Calculated properties

amorphous indium gallium zinc oxide with an atomic ratio of In:Ga:Zn = 5:1:3, O atom (bonded to 3 In and 1 Zn; 2.77 Å from the defect) at two interstitial H from a split H2 (charge 0; as one H on metal and a hydroxyl; the metals nearest to either H are Zn at 1.7 Å, Zn at 2.0 Å, In at 2.5 Å, In at 2.6 Å and In at 2.6 Å) by HSE06 on r²SCAN geometries (remark: such values missed their lab check; a learned potential made the glass) => ¹⁷O NMR quadrupolar coupling parameter C_Q -1.69 MHz
amorphous In-Ga oxide (In:Ga = 1:2), O atom (bonded to 2 In and 1 Ga at 1.85 to 2.35 Å), defect-free, quenched sample 8 by LAK on r²SCAN geometries (remark: such values missed their lab check; a learned potential made the glass) => ¹⁷O NMR quadrupolar coupling parameter C_Q 5.23 MHz
amorphous In-Ga-Zn oxide (In:Ga:Zn = 3:2:1), O atom (bonded to 1 In, 2 Ga and 1 Zn; to 1 In and 2 Ga without the defect; 3.34 Å from the defect) at an O vacancy (charge +2; the missing O was bonded to 1 In, 1 Ga and 1 Zn; nearest metals Ga at 2.1 Å, Zn at 2.1 Å, In at 2.2 Å, Ga at 3.1 Å and Ga at 3.3 Å) by LAK on r²SCAN geometries (remark: such values missed their lab check; a learned potential made the glass) => ¹⁷O NMR quadrupolar coupling parameter C_Q 2.08 MHz
amorphous In-Zn oxide (In:Zn = 1:5), O atom (bonded to 4 Zn; 3.94 Å from the defect) at an O vacancy holding two H (charge 0; as two H on metals; the missing O was bonded to 2 In and 2 Zn; nearest metals Zn at 1.9 Å, In at 2.2 Å, In at 2.5 Å, Zn at 2.7 Å and Zn at 3.6 Å) by LAK on r²SCAN geometries (remark: such values missed their lab check; a learned potential made the glass) => ¹⁷O NMR quadrupolar coupling parameter C_Q -2.40 MHz
amorphous In-Ga-O with In:Ga = 3:1, O atom (bonded to 4 In; 3.90 Å from the defect) at an O vacancy (charge +2; the missing O was bonded to 4 In; nearest metals In at 2.5 Å, In at 2.6 Å, In at 2.7 Å, In at 2.8 Å and Ga at 2.9 Å) by DFT-r2SCAN (remark: such values missed their lab check; a learned potential made the glass) => ¹⁷O NMR quadrupolar coupling parameter C_Q 2.70 MHz, η (EFG) 0.56
amorphous Ga-Zn-O with Ga:Zn = 5:1, O atom (bonded to 3 Ga; 3.53 Å from the defect) (the higher in coupling of 2 such) at interstitial H (charge -1; as a hydroxyl; nearest metals Ga at 2.4 Å, Ga at 2.6 Å, Ga at 2.7 Å, Zn at 3.0 Å and Ga at 3.2 Å) by HSE06 on r²SCAN geometries (remark: such values missed their lab check; a learned potential made the glass; metals trap two of the electrons) => ¹⁷O NMR quadrupolar coupling parameter C_Q 6.76 MHz
a-InGaZnO4 (cooling rate 3 K/ps), O atom (bonded to 2 In and 2 Ga; 3.37 Å from the defect) at an O vacancy holding two H (charge 0; as two H on metals; the missing O was bonded to 2 In and 2 Zn; nearest metals In at 2.0 Å, Zn at 2.0 Å, Zn at 2.2 Å, In at 2.7 Å and Ga at 3.3 Å) by DFT-r2SCAN (remark: such values missed their lab check; a learned potential made the glass) => ¹⁷O NMR quadrupolar coupling parameter C_Q -1.95 MHz, η (EFG) 0.48
amorphous In-Zn-O with In:Zn = 1:1, O atom (bonded to 2 In and 2 Zn; 3.85 Å from the defect) at an O vacancy holding one H (charge +1; as H on metal; the missing O was bonded to 1 In and 3 Zn; nearest metals In at 1.8 Å, Zn at 2.1 Å, Zn at 2.3 Å, Zn at 3.1 Å and Zn at 3.3 Å) by DFT-r2SCAN (remark: such values missed their lab check; a learned potential made the glass; includes a lasting rearrangement of the glass) => ¹⁷O NMR quadrupolar coupling parameter C_Q -1.77 MHz, η (EFG) 0.56